Simulation summary

With PBEsol on HSE06 geometries, we obtain for technetium on the hafnium site in monoclinic HfO2 (P2_1/c, no. 14) (charge 0, spin 3/2, about C1 symmetry, nucleus: Hf with 7 O at 2.05 to 2.27 Å, 3.35 Å from the atom with the most spin) (remark: hardly checked against measurements for such a metal; the isotropic part lacks core polarization) an isotropic hyperfine coupling constant of ¹⁷⁷Hf of 7.90 MHz and an axial part (A∥ − A_iso)/2 of the ¹⁷⁷Hf hyperfine tensor of 0.42 MHz.

Calculations on the complex formed by the oxygen self-interstitial and silicon on the hafnium site in ordered Hf0.5Zr0.5O2 (Pc, no. 7) (polar orthorhombic phase, Hf and Zr in alternate (001) planes, charge +1, spin 1/2, about C1 symmetry, nucleus: Hf with 7 O at 2.02 to 2.28 Å, 3.1 Å from the atom with the most spin) with r2SCAN on HSE06 geometries (remark: this charge is never the stable one; the isotropic part lacks core polarization) yield an isotropic hyperfine coupling constant of ¹⁷⁷Hf of 11.9 MHz and an axial part (A∥ − A_iso)/2 of the ¹⁷⁷Hf hyperfine tensor of 4.54 MHz.